(101)-oriented alpha-cristobalite SiO₂ with a silanol number of 4.9 OH/nm2 (all single silanols), reaction O-Zr(NMe2)3* + H2S → O-Zr(NMe2)2(SH)* + HNMe2 (co-reactant's ligand exchange; following O-H* + Zr(NMe2)4 → O-Zr(NMe2)3* + HNMe2; the grafted Zr is bonded to one O and one OH of the surface), 1.63 nm² surface cell
functional: RPBE//r2SCAN+rVV10
remark: r2SCAN+rVV10 missed its lab check on barriers; the starting surface has a lower form
activation energy Ea measured from the adsorbed state: 0.40 eV
ΔETS (vs. separated reactants): 0.34 eV
activation barrier for the reverse reaction, starting from the adsorbed products: 0.62 eV
effective activation barrier E_eff (maximum height of any state above any preceding state, desorption included): 0.40 eV